1. Mg3Au2Ge in P4/mmm: r2SCAN meta-GGA field gradient Vzz (Au) 1.92 ×10²¹ V/m², field gradient's asymmetry (Au) 0.00, quadrupole coupling size (Au) 25.4 MHz, highest NQR line (Au) 12.7 MHz
2. amorphous InGaZnO4, Nb on Zn's site, mean over sites: r2SCAN meta-GGA (remark: the same calculation in HSE06 failed its lab check; a learned potential made the glass; only 1 of 6 sites gave a value) transition level above valence band (+2/+1) 1.14 eV
3. Ti2VAuC in P4/mmm: r2SCAN meta-GGA field gradient Vzz (Au) 1.17 ×10²¹ V/m², field gradient's asymmetry (Au) 0.11, quadrupole coupling size (Au) 15.5 MHz, highest NQR line (Au) 7.78 MHz
4. CsAuGa2 in Cmcm: r2SCAN meta-GGA quadrupole coupling size (Au) 315 MHz, highest NQR line (Au) 158 MHz